Computed values

a shorted capacitor of tetragonal (P42/nmc) ZrO2 (100) between RuAl(110) electrodes, 8 cation planes thick, clamped to the polar phase's lattice, pseudocubic indices, fourfold axis in the plane along the polar phase's long axis, CsCl-type RuAl strained to fit the film, abrupt single-domain model, at the wider of its two interfaces | r²SCAN+rVV10 (remark: not checked against measurements) | area-normalised count of contacts from film oxygen to electrode aluminum: 7.5 per nm² | closest O(film)···Al(electrode) contact: 1.81 Å | mean interfacial bond length between film O and electrode Al: 1.82 Å | area-normalised count of contacts from film oxygen to electrode ruthenium: 10.0 per nm² | closest O(film)···Ru(electrode) contact: 2.21 Å | mean interfacial bond length between film O and electrode Ru: 2.29 Å
a shorted capacitor of polar (Pca21) Hf0.5Zr0.5O2 (001) between RuAl(110) electrodes, 8 cation planes thick, ordered alloy, CsCl-type RuAl strained to fit the film, abrupt single-domain model, polarization counted from cubic fluorite, with 1 O added for each outermost cation at its top interface, polarized away from the top interface, at the interface that the polarization points toward | r²SCAN+rVV10 (remark: not checked against measurements; an electrode reconstructed; the film reconstructed here) | area-normalised count of contacts from film oxygen to electrode aluminum: 5.0 per nm² | closest O(film)···Al(electrode) contact: 1.82 Å | mean interfacial bond length between film O and electrode Al: 1.92 Å | area-normalised count of contacts from film oxygen to electrode ruthenium: 6.3 per nm² | closest O(film)···Ru(electrode) contact: 2.17 Å | mean interfacial bond length between film O and electrode Ru: 2.29 Å